V_O with 2 N substituted for 2 adjacent O near the amorphous SiO2/amorphous InGaZnO4 interface (model 2), 0.5 Å from interface 1 on the amorphous InGaZnO4 side
functional: DFT-HSE06
remark: one site in one model; this method missed its lab check
isotropic 14N hyperfine splitting constant of the atom bearing the most spin density, in the +3 charge state: 32.9 MHz

Mg-substituted polar orthorhombic HfO2 with Mg on 6.25% of cation sites and 3.12% of the O sites vacant to compensate it, (001) layer biaxially strained by +2%, one Hf30Mg2O62 quasirandom cell, no configurational averaging
functional: DFT-PBEsol
remark: not checked against measurements
a: 5.307 angstrom
unit-cell edge b: 5.123 angstrom
cell parameter c: 5.000 angstrom

reaction cyclo[CH2CH2CH2CH2CH2]* → cyclo[CH2CH2CH2CH2CH]* + H* on N-terminated ε-TaN(10-11)
functional: r²SCAN+rVV10//rev-vdW-DF2
remark: the same calculation in rev-vdW-DF2 missed its lab check
activation energy from the adsorbed reactant: 0.30 eV
ETS relative to the gas-phase reactant: -0.62 eV

SiHCl3/α-quartz SiO2(0001) (bare, Si–O–Si-terminated), molecularly adsorbed at 0.70 per nm²
functional: HSE06-D3//r²SCAN+rVV10
remark: not checked against measurements
electronic adsorption energy ΔE_ads, exothermic negative: -0.44 eV

Cl⁻ formation from gas-phase MoCl5(OH)⁻ by neutral loss of MoCl4(OH)
functional: ωB97M-V//ωB97X-D3(BJ)
remark: not checked against measurements; far from the other functionals
dissociation energy D_0: 2.33 eV

gaseous SnH3F, name: fluorotrihydridotin
functional: ωB97X-D3(BJ)
zero-point vibrational energy: 0.612 eV
lowest harmonic vibrational frequency: 513 cm^-1
max. harmonic vib. freq.: 2024 cm^-1

surface step Al(Me-amd)(CH3)* → Al(CH3)* + Me-amd* on the Al/Co-terminated CoAl(110) surface, Me-amd: N,N'-dimethylacetamidinate
functional: optB88-vdW//rev-vdW-DF2
remark: this method puts whole depositions too far uphill
ΔEr (each adsorbed species calculated separately): -0.12 eV

Mg and Hf co-doped wurtzite AlN (16.7% and 16.7% of cation sites, respectively), (0001) film, biaxial strain ε = 0%, one Al32Mg8Hf8N48 quasirandom cell, no domain walls
functional: DFT (LDA)
remark: not checked against measurements
piezoelectric coefficient e33: 2.58 C/m2
piezoelectric coefficient e31: -0.73 C/m2
piezoelectric coefficient e15: -0.32 C/m2
effective piezoelectric stress coefficient e31,f of a clamped film: -2.26 C/m2

interstitial H near the strained-Si0.5Ge0.5/Si(001) interface (pseudomorphic), 4.2 Å into the Si0.5Ge0.5 from interface 1, bonded to 2 Si at charge +1, bonded to 1 Si at charge -1, Fermi level at the VBM of Si0.5Ge0.5, against H2 molecules
functional: DFT-HSE06
remark: one site in one model; not checked against measurements
formation energy (q = +1): 1.33 eV
formation energy (q = 0): 1.79 eV
formation energy (q = -1): 1.84 eV

single Co impurity in OSG (SiCOH) with a CH3/Si ratio of 1, q = -1, midgap Fermi level, mean over the most stable site in each supercell
functional: r²SCAN+rVV10 on r²SCAN geometries
remark: not checked against measurements; the glass is a bond-switching model
solution energy relative to bulk Co: 4.95 eV
solution energy relative to an isolated Co atom: 0.06 eV

O_i in a-Ga-Zn-O (Ga:Zn = 1:5), peroxide dumbbell when relaxed at charge 0, O–Ga 1.94 Å and O–Zn 2.05/2.23 Å at one end, O–Zn 1.97/2.14 Å at the other, εF at CBM, vs. ½O2
functional: DD-PBE0
remark: a learned potential made the glass; not checked against measurements, and a related check on crystals missed; a single hole may be bound too weakly; one site in one model; a lower form of another sort isn't counted
defect formation energy, q = -1: -0.35 eV

MoCl5 adsorbed on fluorinated α-Al2O3(0001), with 15.3 bridging F per nm², coverage 0.73 per nm², intact
functional: r²SCAN+rVV10
minimum nonbonded Cl(ads)···Al(surf) distance: 3.84 angstrom
largest change in Mo-Cl bond length on adsorption: 0.054 angstrom